Computed values

We ran SCAN+rVV10 on Sc2N (I41/amd) (remark: doubtful: it includes the strain energy of another functional's geometry) and found that its E_f is -1.5 eV/atom.